Calculated properties

crystal; symmetry; system; method; average volume per atom [Å³ per atom]
Ge4S3Se5; C2; -1% biaxial strain in the (001) plane; SevenNet-l3i5 (machine-learned potential); 27.4